When monoclinic Rh2Y5O12 in C2/m, No. 12 is calculated with PBEsol, the average distance from Rh to its 6 nearest neighbors is 1.959 Å.